Simulation summary

Hf3Te5Se in R3
functional: rev-vdW-DF2
D(E) averaged from about 0.2 eV below to about 0.2 eV above E_F: 0.214 states/eV per atom